{"formula": "TiO2:Lu,Ta (rutile, 1 Lu_Ti + 1 Ta_Ti in 8 f.u.)", "case": "lowest arrangement found, stress-free, space group Cm", "xc": "HSE06 on r2SCAN+rVV10 geometries", "remark": "not checked against measurements; 4f levels left out", "calculated electronic band gap [eV]": 3.59}